Calculated properties

manganese(II) oxide in R-3m | r2SCAN meta-GGA | largest single-site spin moment (m_max): 4.431 Bohr magnetons [experimental value: ordered moment = 4.7 μB (NaCl type, rhombohedrally distorted, for Mn)]